Simulation summary

Compound & Symmetry & Theory & Result \\
\hline
YScAu4Al2 & R-3m & r2SCAN & electric field gradient (EFG) V_zz at aluminum nuclei 1.63 ×10²¹ V/m²; η_Q(Al) 0.00; magnitude of the Al quadrupole coupling constant 5.79 MHz; frequency of the uppermost Al NQR line 1.74 MHz \\
BaCaMgAsP & Cmc21 & r²SCAN+rVV10 & electric field gradient (EFG) V_zz at arsenic nuclei 4.78 ×10²¹ V/m²; η_Q(As) 0.69; magnitude of the As quadrupole coupling constant 36.0 MHz; frequency of the uppermost As NQR line 19.4 MHz; electric field gradient (EFG) V_zz at phosphorus nuclei -1.97 ×10²¹ V/m²; η_Q(P) 0.45 \\
CaScIn4O8 & R3m & r2SCAN & electric field gradient (EFG) V_zz at calcium nuclei 0.48 ×10²¹ V/m²; η_Q(Ca) 0.00; magnitude of the Ca quadrupole coupling constant 0.470 MHz; frequency of the uppermost Ca NQR line 0.101 MHz; electric field gradient (EFG) V_zz at scandium nuclei -2.06 ×10²¹ V/m²; η_Q(Sc) 0.00 \\
Y11Al2Ge8 & I4/mmm & r2SCAN & electric field gradient (EFG) V_zz at aluminum nuclei 1.54 ×10²¹ V/m²; η_Q(Al) 0.73; magnitude of the Al quadrupole coupling constant 5.45 MHz; frequency of the uppermost Al NQR line 1.51 MHz \\
Pt6Zn8Al & R-3 & r2SCAN & electric field gradient (EFG) V_zz at aluminum nuclei 3.95 ×10²¹ V/m²; η_Q(Al) 0.00; magnitude of the Al quadrupole coupling constant 14.0 MHz; frequency of the uppermost Al NQR line 4.20 MHz \\
CaNiSi & P213 & r2SCAN & electric field gradient (EFG) V_zz at calcium nuclei -0.24 ×10²¹ V/m²; η_Q(Ca) 0.00; magnitude of the Ca quadrupole coupling constant 0.232 MHz; frequency of the uppermost Ca NQR line 0.050 MHz; electric field gradient (EFG) V_zz at nickel nuclei 0.40 ×10²¹ V/m²; η_Q(Ni) 0.00 \\
Ag2Pd2RhO6 & C2/m & r2SCAN & electric field gradient (EFG) V_zz at silver nuclei -17.3 ×10²¹ V/m²; η_Q(Ag) 0.01; electric field gradient (EFG) V_zz at rhodium nuclei -3.77 ×10²¹ V/m²; η_Q(Rh) 0.04 \\
LaAgAu2Al2 & P-3m1 & r2SCAN & electric field gradient (EFG) V_zz at aluminum nuclei 1.28 ×10²¹ V/m²; η_Q(Al) 0.00; magnitude of the Al quadrupole coupling constant 4.54 MHz; frequency of the uppermost Al NQR line 1.36 MHz \\
Na3CeSb2S6 & C2/m & r2SCAN & electric field gradient (EFG) V_zz at antimony nuclei -0.35 ×10²¹ V/m²; η_Q(Sb) 0.34; magnitude of the Sb quadrupole coupling constant 4.59 MHz; frequency of the uppermost Sb NQR line 1.35 MHz \\
BaCd2P2 & P-3m1 & r²SCAN+rVV10 & electric field gradient (EFG) V_zz at phosphorus nuclei -1.01 ×10²¹ V/m²; η_Q(P) 0.00 \\
C14H11FN2OS & P-1 & r²SCAN+rVV10 & electric field gradient (EFG) V_zz at oxygen nuclei -15.1 ×10²¹ V/m²; η_Q(O) 0.15; magnitude of the O quadrupole coupling constant 9.35 MHz; frequency of the uppermost O NQR line 2.79 MHz; electric field gradient (EFG) V_zz at sulfur nuclei 20.1 ×10²¹ V/m²; η_Q(S) 0.88 \\
C13H11CdCl2NO5 & P21 & r²SCAN+rVV10 & electric field gradient (EFG) V_zz at nitrogen nuclei 1.82 ×10²¹ V/m²; η_Q(N) 0.64; magnitude of the N quadrupole coupling constant 0.900 MHz; frequency of the uppermost N NQR line 0.819 MHz; electric field gradient (EFG) V_zz at cadmium nuclei -2.68 ×10²¹ V/m²; η_Q(Cd) 0.44 \\
La2Pt9In & Cmmm & r2SCAN & electric field gradient (EFG) V_zz at lanthanum nuclei 15.7 ×10²¹ V/m²; η_Q(La) 0.19; magnitude of the La quadrupole coupling constant 78.1 MHz; frequency of the uppermost La NQR line 16.7 MHz; electric field gradient (EFG) V_zz at indium nuclei 16.4 ×10²¹ V/m²; η_Q(In) 0.87 \\
Cs2Mn(SO4)F3 & P21/c & r²SCAN+U & electric field gradient (EFG) V_zz at sulfur nuclei 3.31 ×10²¹ V/m²; η_Q(S) 0.70; magnitude of the S quadrupole coupling constant 5.55 MHz; frequency of the uppermost S NQR line 2.99 MHz \\
Ti6VSb & Amm2 & r2SCAN & electric field gradient (EFG) V_zz at vanadium nuclei -0.66 ×10²¹ V/m²; η_Q(V) 0.68; magnitude of the V quadrupole coupling constant 0.824 MHz; frequency of the uppermost V NQR line 0.168 MHz; electric field gradient (EFG) V_zz at antimony nuclei 3.16 ×10²¹ V/m²; η_Q(Sb) 0.69 \\
CoGaAsO & P4/nmm & r2SCAN & electric field gradient (EFG) V_zz at cobalt nuclei 0.67 ×10²¹ V/m²; η_Q(Co) 0.00; magnitude of the Co quadrupole coupling constant 6.82 MHz; frequency of the uppermost Co NQR line 1.46 MHz; electric field gradient (EFG) V_zz at gallium nuclei 1.77 ×10²¹ V/m²; η_Q(Ga) 0.00 \\
FeCo2Ni & Cmme & r2SCAN & electric field gradient (EFG) V_zz at iron nuclei 0.34 ×10²¹ V/m²; η_Q(Fe) 0.72; electric field gradient (EFG) V_zz at nickel nuclei -1.70 ×10²¹ V/m²; η_Q(Ni) 0.40; magnitude of the Ni quadrupole coupling constant 6.64 MHz; frequency of the uppermost Ni NQR line 3.41 MHz \\
CrMn5Ru2 & C2 & r2SCAN & electric field gradient (EFG) V_zz at chromium nuclei 1.73 ×10²¹ V/m²; η_Q(Cr) 0.37; magnitude of the Cr quadrupole coupling constant 6.27 MHz; frequency of the uppermost Cr NQR line 3.21 MHz; electric field gradient (EFG) V_zz at ruthenium nuclei -2.49 ×10²¹ V/m²; η_Q(Ru) 0.91 \\
Ba2AgAu3Sb4 & P-4m2 & r²SCAN+rVV10 & electric field gradient (EFG) V_zz at barium nuclei 2.19 ×10²¹ V/m²; η_Q(Ba) 0.19; magnitude of the Ba quadrupole coupling constant 12.5 MHz; frequency of the uppermost Ba NQR line 6.27 MHz; electric field gradient (EFG) V_zz at silver nuclei -1.91 ×10²¹ V/m²; η_Q(Ag) 0.00 \\
CsCeAgS3 & Cmcm & r²SCAN+rVV10 & electric field gradient (EFG) V_zz at cerium nuclei 7.76 ×10²¹ V/m²; η_Q(Ce) 0.84 \\
CeAg2Ge2 & I4/mmm & r2SCAN & electric field gradient (EFG) V_zz at silver nuclei -3.48 ×10²¹ V/m²; η_Q(Ag) 0.00; electric field gradient (EFG) V_zz at germanium nuclei 6.38 ×10²¹ V/m²; η_Q(Ge) 0.00; magnitude of the Ge quadrupole coupling constant 30.2 MHz; frequency of the uppermost Ge NQR line 5.04 MHz \\
La2PdAl3 & R-3m & r2SCAN & electric field gradient (EFG) V_zz at lanthanum nuclei 8.09 ×10²¹ V/m²; η_Q(La) 0.00; magnitude of the La quadrupole coupling constant 40.3 MHz; frequency of the uppermost La NQR line 8.64 MHz; electric field gradient (EFG) V_zz at palladium nuclei -0.40 ×10²¹ V/m²; η_Q(Pd) 0.00 \\
Sr2PbUS6 & R3 & r²SCAN+rVV10 & electric field gradient (EFG) V_zz at lead nuclei 2.54 ×10²¹ V/m²; η_Q(Pb) 0.00 \\
Ba4AgZn & P4/mmm & r²SCAN+rVV10 & electric field gradient (EFG) V_zz at silver nuclei 1.49 ×10²¹ V/m²; η_Q(Ag) 0.00; electric field gradient (EFG) V_zz at zinc nuclei 1.25 ×10²¹ V/m²; η_Q(Zn) 0.00; magnitude of the Zn quadrupole coupling constant 3.69 MHz; frequency of the uppermost Zn NQR line 1.11 MHz \\
Sr6Bi2SbP & P21/c & r²SCAN+rVV10 & electric field gradient (EFG) V_zz at bismuth nuclei -13.3 ×10²¹ V/m²; η_Q(Bi) 0.51; magnitude of the Bi quadrupole coupling constant 136 MHz; frequency of the uppermost Bi NQR line 22.1 MHz; electric field gradient (EFG) V_zz at antimony nuclei 8.05 ×10²¹ V/m²; η_Q(Sb) 0.74 \\
BaAg4Al6 & P-6m2 & r2SCAN & electric field gradient (EFG) V_zz at barium nuclei -5.54 ×10²¹ V/m²; η_Q(Ba) 0.00; magnitude of the Ba quadrupole coupling constant 31.6 MHz; frequency of the uppermost Ba NQR line 15.8 MHz \\
TiPdSb & Pnma & r2SCAN & electric field gradient (EFG) V_zz at titanium nuclei -2.12 ×10²¹ V/m²; η_Q(Ti) 0.52; magnitude of the Ti quadrupole coupling constant 12.7 MHz; frequency of the uppermost Ti NQR line 2.64 MHz; electric field gradient (EFG) V_zz at palladium nuclei -0.93 ×10²¹ V/m²; η_Q(Pd) 0.95 \\
K4SnO3 & Pbca & r2SCAN & electric field gradient (EFG) V_zz at tin nuclei -16.6 ×10²¹ V/m²; η_Q(Sn) 0.04 \\
Zr2Ti3Ir & R-3m & r2SCAN & electric field gradient (EFG) V_zz at zirconium nuclei 6.29 ×10²¹ V/m²; η_Q(Zr) 0.00; magnitude of the Zr quadrupole coupling constant 26.8 MHz; frequency of the uppermost Zr NQR line 8.03 MHz; electric field gradient (EFG) V_zz at titanium nuclei -2.79 ×10²¹ V/m²; η_Q(Ti) 0.43 \\
Fe2TaSi & Cmcm & r2SCAN & electric field gradient (EFG) V_zz at iron nuclei -3.20 ×10²¹ V/m²; η_Q(Fe) 0.70; electric field gradient (EFG) V_zz at tantalum nuclei -10.2 ×10²¹ V/m²; η_Q(Ta) 0.41; magnitude of the Ta quadrupole coupling constant 780 MHz; frequency of the uppermost Ta NQR line 164 MHz \\
CdBrCl & P3m1 & r²SCAN+rVV10 & electric field gradient (EFG) V_zz at chlorine nuclei -4.17 ×10²¹ V/m²; η_Q(Cl) 0.00; magnitude of the Cl quadrupole coupling constant 8.24 MHz; frequency of the uppermost Cl NQR line 4.12 MHz \\
Mg(BF4)2 & C2/c & r²SCAN+rVV10 & electric field gradient (EFG) V_zz at magnesium nuclei 0.87 ×10²¹ V/m²; η_Q(Mg) 0.81; magnitude of the Mg quadrupole coupling constant 4.20 MHz; frequency of the uppermost Mg NQR line 1.15 MHz; electric field gradient (EFG) V_zz at boron nuclei -0.83 ×10²¹ V/m²; η_Q(B) 0.07 \\